DFT results

r²SCAN run on Mo2Sn3Si (Fmm2) finished: minimum optical phonon frequency ω_min at the Γ point (imaginary modes negative) = 109.6 1/cm
GGA-PBEsol run on SrMgZnAl2 (Imm2) finished: aggregate compressional wave velocity VP = 5.293 km/s, polycrystalline shear wave velocity = 3.150 km/s, θD^el = 369.3 K
vdW-DF-cx run on MgPtPd2 (P4/mmm, No. 123), biaxially strained by -1% in the (001) plane finished: minimum optical phonon frequency ω_min at the Γ point (imaginary modes negative) = 128.8 1/cm
GGA-PBEsol run on Y4Si3GeO14 (Pm) finished: static dielectric constant κ = 10
HSE run on Au5Ge (C2/m, No. 12) (remark: doubtful: it relaxed to a cell whose proportions differ from the given one's by over 8%) finished: ΔEf = 0.1 eV/atom
r²SCAN run on VWPt6 (P-6m2, No. 187) finished: phonon-limited in-plane resistivity ρab at 300 K = 15.39 uOhm cm, c-axis electron-phonon resistivity at 300 K = 45.33 uOhm cm, λ = 0.201, conduction-electron mean free path at 300 K = 10.11 nm
r2SCAN+SOC run on HfMoN2 (Pmma, No. 51) finished: ΔEf = -1.1 eV/atom
HISS run on YRu2SiP (I4mm, No. 107) finished: atomic volume = 16 Å^3/atom
r²SCAN run on CuAu-type NbIr, -1.5% strain along the [100] axis, no transverse cell relaxation (remark: without LO-TO splitting) finished: top zone-centre optical mode = 212 1/cm
HSE run on wurtzite ZnSe (P63mc), +1% uniaxial strain along [11-20], other dimensions held finished: calculated lowest direct band-gap energy E_dir = 2.409 eV; vs experiment: unstrained ZnSe (wurtzite, P63mc): band gap 2.8 eV (0 K, direct)
r²SCAN run on Al3PAsSb (C222), -1% uniaxial strain along [010] finished: atomic volume = 24 Å^3/atom
vdW-DF2 run on SrCdF4 (I4_1/a, No. 88) finished: atomic volume = 16 Å^3/atom
rVV10 run on ordered SiS0.5Se1.5 (Cm, No. 8) finished: direction-averaged hole mass mh (harmonic mean) = 1.374 m_e
WC run on Ca2SrI6 (P-62m, No. 189) finished: calculated lowest direct band-gap energy E_dir = 2.925 eV
PET-OMAD-S (machine-learned potential) run on NbS (P-6m2, No. 187) (remark: without LO-TO splitting) finished: top zone-centre optical mode = 362 1/cm
HISS run on ZnGaAlS3O (P1, No. 1) finished: aggregate compressional wave velocity VP = 5.717 km/s, polycrystalline shear wave velocity = 3.186 km/s, θD^el = 398.4 K
r²SCAN run on BaAs2P (C2/m, No. 12) finished: lattice parameter a = 11.89 Å, lattice parameter b = 7.992 Å, unit cell dimension c = 4.983 Å, density = 4.855 g cm⁻³, avg. NN distance rNN = 2.538 Å, cell angle beta (conventional cell) = 113.1 deg
r²SCAN run on Nb2GaC (R-3m, No. 166) finished: resistivity–mean free path product in the basal plane = 11.83 10⁻¹⁶ Ω m², ρλ product along [001] = 12.11 10⁻¹⁶ Ω m²
r²SCAN run on Na2PbSnCl6 (R3, No. 146), -2% uniaxial strain parallel to [0001] finished: lattice parameter a = 7.337 Å, unit cell dimension c = 18.29 Å, density = 3.415 g cm⁻³, avg. NN distance rNN = 2.728 Å, minimum first-shell distance around Cl = 2.702 Å, longest Cl–X distance (X = first-shell neighbor) = 3.058 Å
HSE run on ScInN2 (P4/nmm), -0.75% biaxial strain in the (001) plane finished: calculated band gap Eg = 1.5 eV
PET-OMat-S (machine-learned potential) run on RbBaAgVSe4 (I-4, No. 82) finished: ΔEf = -1.0 eV/atom
PBE0 run on BaMoO4 (P2_1/m, No. 11) finished: calculated band gap Eg = 6.6 eV; vs experiment: BaMoO4 (scheelite, I41/a): optical gap 4.3 eV (powder, solid-state synthesis at 900 C, crystallite size 154 nm, UV-Vis absorption)
PBEsol+SOC run on Sc2NbZn (P4/mmm, No. 123), biaxially strained by -3.6% in the (100) plane finished: electronic density of states near the Fermi level (within about 0.2 eV) = 0.950 states/eV per atom, Fermi-surface average of vF = 2.971 10⁵ m/s
M06-SX run on SrIr2O6 (P-31m, No. 162) finished: largest atomic spin magnetic moment = 0.001 Bohr magnetons